DFT-r2SCAN run on Y4Zn3Al in Pmmm, Ca substituting for Y (next to 2 Al and 6 Zn), 1 in 16 finished: density of states within about 0.4 eV of the Fermi level = 0.672 states/eV per atom
DFT (LDA) run on alpha-Ga4GeO8 in #12, Mo_{Ga} (4-fold site), Mo doping level: 8.33% finished: net spin moment of the cell = 1.044 μB, largest spin moment on one atom = 1.004 μB
DFT-PBEsol run on trigonal HgMg3Te6Zn2 in #156, neutral V_{Zn} (site 2 of 2), periodic cell with 36 atoms (remark: doubtful: the moment doesn't fit the electron count, so bands are partly filled on this k-mesh) finished: theoretical widest gap near the Fermi level = 0.669 eV, theoretical gap between filled and empty levels = 0.000 eV
DFT-r2SCAN run on NiAu3 in C2/m, Zn substituting for Ni, 1 in 8 finished: density of states within about 0.4 eV of the Fermi level = 0.590 states/eV per atom